{"formula": "amorphous In-Ga-Zn oxide (In:Ga:Zn = 1:3:6)", "case": "O atom (bonded to 2 Ga and 2 Zn; 3.00 Å from the defect) at an O vacancy holding one H (charge +1; as H on metal; the missing O was bonded to 1 In and 2 Zn; nearest metals Zn at 1.9 Å, In at 2.1 Å, Zn at 2.4 Å, Zn at 3.0 Å and Zn at 3.0 Å)", "xc": "r2SCAN", "remark": "not checked against measurements; a learned potential made the glass; without the cell's charged background, about 0.2 eV higher per unit of positive charge; with the core hole its sign may differ", "initial-state ΔBE(O 1s) vs. the O mean in the defect-free film [eV]": 0.67, "change in the atom's initial-state O 1s binding energy on introducing the defect [eV]": 0.14}
{"formula": "low-density amorphous InGaZnO₄ (4.75 g/cm³)", "case": "O atom (bonded to 2 In and 1 Ga; 2.95 Å from the defect) at interstitial H (charge +1; as a hydroxyl; nearest metals In at 2.5 Å, In at 2.5 Å, Zn at 2.6 Å, In at 2.7 Å and In at 2.7 Å)", "xc": "r2SCAN", "remark": "not checked against measurements; a learned potential made the glass; without the cell's charged background, about 0.2 eV higher per unit of positive charge; with the core hole its sign may differ", "initial-state ΔBE(O 1s) vs. the O mean in the defect-free film [eV]": 0.31, "change in the atom's initial-state O 1s binding energy on introducing the defect [eV]": 0.28}
{"formula": "amorphous multicomponent oxide with In, Ga and Zn cations in a mole ratio of 1:1:2", "case": "O atom (bonded to 1 In and 3 Zn; 3.62 Å from the defect) at an O vacancy (charge +2; the missing O was bonded to 2 In and 1 Ga; nearest metals In at 2.2 Å, Ga at 2.5 Å, In at 2.5 Å, Zn at 3.4 Å and In at 3.9 Å)", "xc": "r2SCAN", "remark": "not checked against measurements; a learned potential made the glass; includes a lasting rearrangement of the glass; without the cell's charged background, about 0.2 eV higher per unit of positive charge; with the core hole its sign may differ", "initial-state ΔBE(O 1s) vs. the O mean in the defect-free film [eV]": 0.23, "change in the atom's initial-state O 1s binding energy on introducing the defect [eV]": -0.12}
{"formula": "amorphous In-Ga-Zn oxide (In:Ga:Zn = 3:1:2)", "case": "O atom (bonded to 4 In; 2.97 Å from the defect) at interstitial H (charge -1; as H on metal; nearest metals In at 1.8 Å, In at 2.1 Å, Zn at 2.6 Å, Ga at 3.1 Å and In at 3.2 Å)", "xc": "r2SCAN", "remark": "not checked against measurements; a learned potential made the glass; usually not the lowest form at this charge; without the cell's charged background, about 0.2 eV higher per unit of positive charge; with the core hole its sign may differ", "initial-state ΔBE(O 1s) vs. the O mean in the defect-free film [eV]": 0.03, "change in the atom's initial-state O 1s binding energy on introducing the defect [eV]": 0.20}